Formula, Symmetry, System, Functional, Remark, Result
rhombohedral Fe2Sb, "R-3m, rhombohedral", -, DFT-r2SCAN, -, volume 16.0 Å³ per atom
monoclinic Sr21B6N20, "Pm, monoclinic", -, DFT-r2SCAN, -, density 4.20 g/cm³; cohesive energy 4.63 eV/atom
Mg2FeIr5B2, P4/mbm, -, DFT-r2SCAN, -, largest atomic moment 3.26 μB; magnetisation 0.00 T; size of the spin polarisation at Fermi level 0.00 %; lead of parallel spins over the best other order -26 meV per magnetic atom
orthorhombic BeCN2, "Cmc2_1, orthorhombic", H interstitial (H(i)), a hydrogen-like model (on r2SCAN's band mass), a hydrogen-like estimate, "defect's donor level, below the conduction-band bottom 0.13 eV; defect's deepest level, from the nearer band edge 0.13 eV"
hexagonal BAs, "P6_3mc, hexagonal", H interstitial (H(i)), "r2SCAN, against HSE06's band edges", -, "defect's donor level, below the conduction-band bottom 1.50 eV; defect's deepest level, from the nearer band edge 0.64 eV; defect's acceptor level, above the valence-band top 0.64 eV; formation energy of interstitial H⁺ at the valence-band top 2.60 eV"
NaHf2Ta4Bi2, I4/mmm, -, DFT-r2SCAN, -, volume 22.1 Å³ per atom
cubic TlYSe2, "Fd-3m, cubic", (100) face, "HSE06, as a correction to r2SCAN+rVV10", -, ionisation energy by HSE06 4.29 eV; electron affinity by HSE06 at the most stable face 2.74 eV
trigonal YCuSe2, "P3m1, trigonal", -, DFT-r2SCAN, -, computed band gap 1.37 eV